{"formula": "β-MgMoO4", "sg": "C2/m", "case": "Mn substituting for Mg (site 2 of 2), 1 in 8", "xc": "r2SCAN", "net spin moment of the cell [μB]": 5, "largest spin moment on one atom [μB]": 4.239}
{"formula": "NpAsSe", "sg": "P4/nmm", "case": "neutral As vacancy defect (Vac(As)), simulation box of 24 atoms", "xc": "SOGGA", "remark": "doubtful", "net spin moment of the cell [μB]": 29.61}
{"formula": "Al5P4Sb", "sg": "Cm", "case": "neutral P vacancy (site 3 of 4), 50-atom cell", "xc": "HSE06", "remark": "doubtful: two programs disagree under PBEsol", "net spin moment of the cell [μB]": 1}
{"formula": "Mg2Cd3S5", "sg": "R3m", "case": "Ag substitutional on Mg (Ag(Mg)) (site 1 of 2), site fraction 1/8", "xc": "PBEsol", "remark": "doubtful: the moment doesn't fit the electron count, so bands are partly filled on this k-mesh", "net spin moment of the cell [μB]": 0.555, "largest spin moment on one atom [μB]": 0.107}
{"formula": "ZnPS3", "case": "neutral P vacancy defect (Vac(P)) in a sheet, simulation box of 30 atoms", "xc": "PBEsol", "net spin moment of the cell [μB]": 1, "largest spin moment on one atom [μB]": 0.168}
{"formula": "Sr4SbBr5", "sg": "C2/m", "case": "neutral Br vacancy (site 3 of 3), 30-atom cell", "xc": "PBEsol+D3(BJ)", "remark": "doubtful: a missing or small moment may come from starting with too little spin, or none", "net spin moment of the cell [μB]": 0.000, "largest spin moment on one atom [μB]": 0.000}
{"formula": "SiO2", "sg": "C2/m", "case": "Pd substitutional on Si (Pd(Si)) (site 1 of 2), site fraction 1/12", "xc": "TM", "net spin moment of the cell [μB]": 2, "largest spin moment on one atom [μB]": 0.810}
{"formula": "FeAl", "sg": "Pm-3m", "case": "Hg substituting for Al, 25% Hg", "xc": "MS0", "net spin moment of the cell [μB]": 9.687, "largest spin moment on one atom [μB]": 2.538}
{"formula": "defect chalcopyrite CdAl2S4", "case": "Zn substitutional on Al (Zn(Al)) (site 2 of 2), site fraction 1/10", "xc": "r2SCAN", "net spin moment of the cell [μB]": 0.999, "largest spin moment on one atom [μB]": 0.104}
{"formula": "LaVO4", "sg": "I4_1/a", "case": "Cl substitutional on O (Cl(O)), dopant: Cl, 12.5%", "xc": "revTPSS", "net spin moment of the cell [μB]": 1, "largest spin moment on one atom [μB]": 0.892}
{"formula": "Sr4PbS5", "sg": "I4/mmm", "case": "Sb substitutional on S (Sb(S)) (next to 6 Sr), site fraction 1/25", "xc": "AM05", "net spin moment of the cell [μB]": 1, "largest spin moment on one atom [μB]": 0.270}
{"formula": "melilite-type Sr2CuSi2O7", "case": "N substitutional on O (N(O)) (site 1 of 3), dopant: N, 7.14%", "xc": "PBEsol", "net spin moment of the cell [μB]": 3, "largest spin moment on one atom [μB]": 0.721}